DFT results

V2Re7 in P-3m1 by r2SCAN+SOC → volume 14 Å³/atom
BaSrCuP2 in Cmc21, +1% biaxial strain in the (001) plane by PET-OMAD-S (machine-learned potential) → volume 26 Å³/atom
γ-Ba4Ta2O9 in #176, P = 12 GPa by r2SCAN meta-GGA (remark: doubtful) → mean electron mass 1.12 m_e
Ca3P2O8 in Cmce by r2SCAN meta-GGA → density 3.123 g/cm³, mean distance to the nearest neighbour 1.708 Å, lattice constant a 6.610 Å, lattice constant b 11.63 Å, lattice constant c 8.579 Å, mean distance from the Ca site to its 6 nearest neighbours 2.368 Å; vs experiment: Ca3P2O8 (phase not stated): density = 3.14 g/cm³ (given as specific gravity)
germanium tetrahydride in #19 by G0W0+BSE → extinction coefficient at 193 nm 0.000
FeAg2CuO4 in P2/m, +2.25% shear strain between [010] and [001] by r2SCAN meta-GGA → net moment 0.4 μB/atom
As2TeSeBr2 in #6, Pm-type order, 46% pairs of dissimilar atoms by rVV10 → lattice constant a 6.361 Å, lattice constant b 3.939 Å, lattice constant c 6.885 Å, density 4.969 g/cm³, mean distance to the nearest neighbour 2.751 Å
C20H10N4O2 in P-1, at 2 GPa by r2SCAN+D3(BJ) → lattice constant a 3.520 Å, lattice constant b 6.398 Å, lattice constant c 14.48 Å, density 1.740 g/cm³, mean distance to the nearest neighbour 1.169 Å, shortest distance from H to its first shell of neighbours 1.030 Å